DFT results

compound & symmetry & case & theory & remark & result & lab value \\
\hline
Pt2Mo-type MoNi₂ (011) surface & - & spin-restricted & r²SCAN & - & specific surface energy 3.0 J m-2 & - \\
Ba2 Fe1 Mn1 O6 & Amm2 & gap: HSE06, wavelength: 589, thickness: 500 & r²SCAN+U & - & calculated Kane energy at the minimum direct band gap 0.00 eV & - \\
Al3 B2 Li1 O8 & P2₁/m & - & r²SCAN & - & E_f -3.0 eV atom⁻¹ & - \\
H2 N2 Th1 & P2₁/m & - & r²SCAN+rVV10 & - & density ρ 7.25 g cm⁻³; decomposition energy (negative if stable) 40 meV atom⁻¹; cohesive energy (E_coh) 5.18 eV atom⁻¹ & H2 N2 Th1 (R-3m): density = 7.01 g/cm³ (powder, X-ray density) \\
Y5IrPt2Sb2 & Cmcm & - & r²SCAN+rVV10 & - & V/N 25 A^3/atom & - \\
fourfold-coordinated vacancy in HfO₂ at Δμ(O) = −4.33 eV & - & - & VASP (HSE06 single points, Freysoldt) & Fermi level 2 eV below the conduction edge & formation energy (E_form) 2.22 eV & - \\
BPSe2S2 & C2 & - & r²SCAN+rVV10 & - & V/N 23 A^3/atom & - \\
Cu₂O doped to 10^18 cm⁻³ with lithium, grown at 1100 °C in 10^−2 bar of hydrogen with the anion chemical potential a fraction 1 of the way from the anion-poor to the anion-rich limit, and subsequently annealed at 400 °C & - & - & VASP (PBEsol) & hydrogen from H2 or its compound with the anion, whichever gives it the lower chemical potential & acceptor ionization energy EA 0.145 eV & - \\
Ba2 Cu2 O3 & C2/m & N at the O position & r²SCAN, against HSE06's band edges & - & distance of the deepest charge transition level from the closer band edge 1.32 eV; donor ionization energy 2.34 eV; acceptor level position above Ev 2.20 eV & - \\
ThRhAs & Pnma & - & r²SCAN & - & net spin moment 0.0 Bohr magnetons per atom & - \\
Ba1 Pt5 (10-10) surface & P6/mmm & - & r²SCAN & - & specific surface energy 1.5 J m-2 & - \\
O2 Te1 Th2 & I4/mmm & - & r²SCAN & - & V/N 21 A^3/atom & - \\
Sb in Ag at 265 °C & - & - & our DFT code (LDA) & - & solute relaxation volume (ΔV_rel) 7.70 Å³; attempt frequency 2.33 THz; activation energy for solute diffusion 1.60 eV; common logarithm of the diffusion constant of the solute in cm²/sec -16.92 & - \\
GaSb, doped with 10^18.5 cm⁻³ Ge, grown at 700 °C with anion share 0 & - & - & VASP (PBEsol) & - & log10 hole carrier concentration (cm-3) 19.74; acceptor ionization energy EA 0.0103 eV; supersaturation in energy terms -0.805 eV & - \\
TbNiSi3 & Cmmm & - & r²SCAN & 4f moments left out & net spin moment 0.0 Bohr magnetons per atom & - \\
Li1 Rh1 & P-6m2 & - & r²SCAN & - & density ρ 6.93 g cm⁻³; decomposition energy (negative if stable) -27 meV atom⁻¹; cohesive energy (E_coh) 3.67 eV atom⁻¹; electronic density of states at the Fermi level N(EF) 0.38 per eV per atom & - \\
Y2RuPd & Fm-3m & (110) surface & r²SCAN & - & specific surface energy 1.4 J m-2 & - \\
weberite Cd₂Sb₂O₇ & - & - & HSE & - & calculated E_gap 2.6 eV & - \\
Np1 Si3 & Pm-3m & - & r²SCAN & - & net spin moment 0.0 Bohr magnetons per atom & - \\
CaTi(BO3)2 & R-3 & - & DD-r²SCANH & - & DD-r²SCANH direct–fundamental gap difference Eg,dir − Eg 0.00 eV & - \\
F–Si–S–Si(O)(O)–H surface dimer (strain ε = −1%) & - & - & Quantum ESPRESSO (PBE, equivalent core) & - & core-level shift (CLS) of O 1s -0.40 eV; left-atom Si 2p core level shift 1.72 eV & - \\
MoS2, doped with 10^19.3 cm⁻³ Nb, grown at 700 °C with anion share 0.3 & - & - & our DFT code (r²SCAN) & - & log10 hole carrier concentration (cm-3) 18.78; log10 of the solubility limit in cm⁻³ 20.13; supersaturation in energy terms -0.406 eV & - \\
As4 Ca1 Cs1 Pd4 (001) surface & P4/mmm & - & GGA-PBE & - & specific surface energy 0.2 J m-2 & - \\
Al1 Be3 C3 Sc1 (10-14) surface & R3m & - & r²SCAN & may be polar & specific surface energy 1.6 J m-2 & - \\